DFT results

Within r2SCAN, NiHfS2 [P21/m] is found to have a magnetization M of 0.00 Bohr magnetons per atom.